Computed values

| compound | symmetry | system | method | remark | result |
|---|---|---|---|---|---|
| hexagonal NbSSe | P-6m2 | neutral Nb vacancy defect (VNb) (next to 6 Se), 24-atom simulation cell, with respect to the elemental phases | PBE+D3(BJ) | - | defect formation energy 4.31 eV |
| orthorhombic PtNiSi<sub>2</sub>(100) surface | Pmn2<sub>1</sub> | film thickness 3.5 Å | RPBE | doubtful: it includes the strain energy of another functional's geometry | surface energy 1.41 J/m² |